MgO(111) after fluorination, with 13.1 bridging F/nm², plus 1.1 HF/nm² adsorbed, 0.92 nm² supercell
functional: r²SCAN+rVV10
remark: from a provisional projection
mean ICOHP for F-H pairs where the added F binds to 1 H: -9.52 eV
avg. F-H bond order from ICOBI, added F on 1 H: 0.69